Simulation summary

Crystal & Symmetry & Functional & Magnetic anisotropy constant [MJ/m³] & Magnetic anisotropy energy [meV per magnetic atom] & Spin magnetisation [T] \\
\hline
monoclinic CaCoTeO6 & C2 & r²SCAN+SOC & 0.31 & 0.21 & 0.11 \\